Calculated properties

Within SevenNet-0 (machine-learned potential), aluminium diboride in P6/mmm (ε_[11-20] = +1%, uniaxial) is found to have a V/N of 8.6 Å³ per atom.

NiSrO2 in Cmcm was studied in PBEsol, where its calculated band gap equals 0.00 eV.

Within GFN1-xTB (tight binding), V6C3O in R3 (remark: without LO-TO splitting) is found to have a highest phonon wavenumber at q = 0 (without LO–TO splitting) of 523 cm^-1.

Within HSE06, NbLaSr2O6 in C2/m is found to have a calculated band gap of 4.72 eV.